## an In dangling bond (backed by two P and one O) with Si in place of the In near the interface of Al2O3 on In-terminated InP(001), 0.4 Å into the InP from interface 1, the upper cation-terminated (001) face of InP against Al2O3
HISS results
remark: one site in one model; the same calculation in HSE06 missed its lab check
(+1/0) charge transition level above the VBM of InP: 1.08 eV

## O monovacancy near the interface of HfO2-capped, In-terminated InP(001), 1.2 Å into the amorphous HfO2 from interface 1, the upper cation-terminated (001) face of InP against HfO2, at a site bonded to 2 Hf + 1 In
TASK results
remark: one site in one model; a nearby site is lower; a lower state of another sort isn't counted; a lower structure may be missing; the same calculation in HSE06 missed its lab check
(+2/0) charge transition level above the VBM of InP: 0.85 eV